First-principles data

HSEsol run on AlGaMgO4 (space group R3m, no. 160), (11-20)-oriented surface, 6.3 Å thin film finished: IP = 7.37 eV
MACE-MPA-0 (machine-learned potential) run on BeGeP2 (space group I-42d), Al substituting for Be, 1 in 8 finished: ΔE_sub = 0.05 eV
DFT (PBEsol) run on ordered SnSe0.5Te0.5 (space group R-3m, no. 166), (11-20)-oriented surface, 8.7 Å thin film finished: IP = 4.53 eV
DFT (PBEsol) run on HfSiO4 (hafnium silicate) (space group I4_1/amd, no. 141), (110)-oriented surface, 7.0 Å thin film finished: mean nearest-neighbour distance = 1.730 Å, slab thickness between the outermost nuclei = 6.559 Å, closest atom–atom distance = 1.638 Å
DFT-LDA run on 2H-gallium antimonide, (11-20)-oriented surface, 10.8 Å thin film finished: IP = 4.88 eV [expt.: GaSb (F-43m): ionisation energy = 4.71 eV (photothreshold)]
DFT-LDA run on wurtzite indium antimonide (space group P6_3mc, no. 186), (11-20)-oriented surface, 9.4 Å thin film finished: IP = 4.94 eV [expt.: InSb (F-43m): ionisation energy = 4.8 eV (photoemission threshold)]
PBE+rVV10L run on mackinawite (iron(II) sulfide), 2D slab, 3-layer (remark: doubtful) finished: DOS within ~0.2 eV of EF = 0.531 states/eV per atom
DFT (PBE) run on PdNi (space group R-3m, no. 166), palladium-site indium, In doping level: 12.5% (remark: doubtful) finished: total magnetization of the cell = 6.513 Bohr magnetons
DFT (PBE) run on GaTaO4 (gallium tantalate) (space group Pmc2_1, no. 26), (010)-oriented surface, 15.0 Å thin film finished: surface energy σ = 0.31 J/m2
HSE06@PBE run on ordered InSe0.5S0.5 (space group Cm, no. 8), 2D slab, 3-layer finished: theoretical lowest direct bandgap = 2.381 eV
WC run on ordered Hf0.5Zr0.5N (space group C2/m, no. 12) finished: DOS within ~0.4 eV of EF = 0.318 states/eV per atom
HSE06@PBE run on Ga4TeSeS2 (space group Cm, no. 8), 2D slab, 1L (remark: doubtful) finished: IP = 5.95 eV
PET-MAD-S 1.6 (machine-learned potential) run on CdHgTe2 (space group P3m1), (11-20) surface, 9.2 Å film finished: surface energy σ = 0.21 J/m2
HSEsol run on ordered PbSe0.5Te0.5 (space group R-3m, no. 166), (11-20)-oriented surface, 4.5 Å thin film finished: electron affinity χ = 3.43 eV
DFT (PBEsol) run on Cu3AlIn2O6 (space group C2/m), (010) surface, 9.5 Å film finished: IP = 4.21 eV
DFT-LDA run on NiCu3 (space group R-3m), (11-20) surface, 6.2 Å film finished: mean nearest-neighbour distance = 2.381 Å, slab thickness between the outermost nuclei = 4.832 Å, closest atom–atom distance = 2.291 Å